Calculated properties

CdAlSbSe (space group R3m, rhombohedral), -1% biaxial strain in the (0001) plane by optB88-vdW => lowest ω_opt(Γ) (< 0 if imaginary) 42.12 cm^-1
ZnGa2Se2S2 (space group C2, monoclinic) by PET-OMat-S+D3(BJ) (machine-learned potential) => heat of formation -0.72 eV/atom